Simulation summary

Calculations on HfPt2B2 (No. 139) with DFT (PBEsol) (remark: doubtful: the cell is unstable against strain in DFT) yield a single-crystal elastic constant C11 of 139.3 GPa, a single-crystal elastic constant C12 of 509.4 GPa, a single-crystal elastic constant C13 of 165.3 GPa, a single-crystal elastic constant C33 of 496.1 GPa and a single-crystal elastic constant C44 of 124.3 GPa.

With SevenNet-0 (machine-learned potential), we obtain for Ba2LuFeO6 (No. 225) (remark: not the ground state) a single-crystal elastic constant C11 of 20.58 GPa, a single-crystal elastic constant C12 of 141.5 GPa and a single-crystal elastic constant C44 of 54.13 GPa.

Calculations on In4SnSb (No. 99) with MACE-MPA-0 (machine-learned potential) yield a single-crystal elastic constant C11 of 36.78 GPa, a single-crystal elastic constant C12 of 29.87 GPa, a single-crystal elastic constant C13 of 26.77 GPa, a single-crystal elastic constant C33 of 45.92 GPa and a single-crystal elastic constant C44 of -1.19 GPa.

With PET-OMAD-S+D3(BJ) (machine-learned potential), we obtain for GaAlTeS (No. 156) a single-crystal elastic constant C11 of 87.43 GPa, a single-crystal elastic constant C12 of 31.11 GPa, a single-crystal elastic constant C13 of 18.76 GPa, a single-crystal elastic constant C33 of 49.95 GPa and a single-crystal elastic constant C44 of 5.04 GPa.

With PET-OMAD-S (machine-learned potential), we obtain for Ca2OTe (No. 129) a single-crystal elastic constant C11 of 78.69 GPa, a single-crystal elastic constant C12 of 80.57 GPa, a single-crystal elastic constant C13 of 16.48 GPa, a single-crystal elastic constant C33 of 102.0 GPa and a single-crystal elastic constant C44 of 19.57 GPa.

With PET-OMat-S (machine-learned potential), we obtain for AuAg2Zn (No. 119) a single-crystal elastic constant C11 of 98.93 GPa, a single-crystal elastic constant C12 of 101.8 GPa, a single-crystal elastic constant C13 of 92.48 GPa, a single-crystal elastic constant C33 of 112.3 GPa and a single-crystal elastic constant C44 of 29.94 GPa.

With PET-OMat-S (machine-learned potential), we obtain for Ru2Co2PtNi (P4/mmm) (remark: doubtful: the cell is unstable against strain in DFT) a single-crystal elastic constant C11 of 147.0 GPa, a single-crystal elastic constant C12 of 299.9 GPa, a single-crystal elastic constant C13 of 180.3 GPa, a single-crystal elastic constant C33 of 253.1 GPa and a single-crystal elastic constant C44 of 138.9 GPa.

Calculations on HfSi3C4 (No. 160) with HSE06 hybrid DFT (remark: doubtful: the cell is unstable against strain in DFT) yield a single-crystal elastic constant C11 of 368.1 GPa, a single-crystal elastic constant C12 of 133.7 GPa, a single-crystal elastic constant C13 of 79.20 GPa, a single-crystal elastic constant C33 of 485.6 GPa and a single-crystal elastic constant C44 of -231.8 GPa.